Computed values

Within hybrid DFT (HSE06), ReAlSi (Ibam) is found to have a theoretical band gap of 0.94 eV.
monoclinic Hg₃ZrSe₂Br₆ (No. 15) was studied in hybrid DFT (HSE06), where its theoretical least direct gap equals 3.22 eV.
tetragonal LaAcAl₂O₆ (No. 123) was studied in DFT (r2SCAN), where its energy of formation equals -3.60 eV/atom.
orthorhombic TlBi₃O₄Br₂ (No. 38) was studied in hybrid DFT (HSE06), where its theoretical band gap equals 2.34 eV.
NaAlF4 (Pnc2) was studied in hybrid DFT (HSE06), where its theoretical band gap equals 9.21 eV.
orthorhombic Ca(SCN)₂ (No. 58) was studied in DFT (r2SCAN), where its energy of formation equals -0.48 eV/atom.
D019 Ti₃In was studied in DFT (r2SCAN), where its density equals 5.97 g/cm³, its energy above competing phases equals 17 meV/atom and its cohesive energy equals 4.29 eV/atom.
Within DFT (r2SCAN), tetragonal ScCo₂Si₂ (No. 139) is found to have an energy of formation of -0.72 eV/atom.